First-principles data

1. initially adsorbate-free monoclinic ZrO2(-111) after uptake of 10.5 HF per nm², 1.33 nm² slab cell: r2SCAN+rVV10 (remark: a rebuilt layer, which a real surface needn't reach; from a provisional projection) mean ICOHP of the intact back bonds to Zr before the modification (surface O bonded to 1 H of the added atoms) -4.98 eV, mean ICOHP of the intact back bonds to Zr after the modification (surface O bonded to 1 H of the added atoms) -4.20 eV